formula; system; method; isotropic ¹⁴N hfcc [MHz]; ¹⁴N dipolar HFCC A_dip (A∥ = A_iso + 2A_dip) [MHz]; CQ(¹⁴N) [MHz]; asymmetry of the EFG tensor; Voronoi spin population of the atom [electrons]; site-projected net spin of s character (PAW sphere) [electrons]
aluminum nitride (AlN); Hf_Al defect, charge 0, spin 1/2, about Cs symmetry, nucleus: N with 4 Al at 1.87 to 1.90 Å, 3.55 Å from the atom with the most spin; HSE06; 24.5; 1.67; 0.13; 0.75; 0.047; 0.008